Calculated properties

LAK on r²SCAN geometries predicts that an O atom (bonded to 1 In, 1 Ga and 1 Zn; 3.09 Å from the defect) at an O vacancy holding two H (charge +2; as one H on metal and a hydroxyl; the missing O was bonded to 2 In and 1 Zn; nearest metals In at 2.0 Å, In at 2.3 Å, Zn at 2.7 Å, Ga at 3.4 Å and Ga at 3.6 Å) in amorphous InGaZnO₄ (a-InGaZnO₄) (remark: such values missed their lab check; a learned potential made the glass; the structure isn't a minimum in HSE06) has a quadrupole coupling C_Q of ¹⁷O of 4.71 MHz.